First-principles data

Crystal & Case & Functional & Remark & Isotropic ¹⁷O hyperfine coupling a [MHz] & Axial ¹⁷O hyperfine coupling b (A∥ = a + 2b) [MHz] \\
\hline
monoclinic ZrO₂ & defect pair of Al incorporated on the Zr sublattice and N incorporated on the O sublattice (Al_Zr–N_O), charge -1, spin 1/2, on the O site with 3 Zr at a mean 2.09 Å, about C1 symmetry, nucleus: O with 3 Zr at 2.05 to 2.16 Å, 2.82 Å from the atom with the most spin & r²SCAN on HSE06 geometries & this charge is never the stable one; in a test radical the isotropic part was over 25% off the all-electron value & -12.7 & -5.70 \\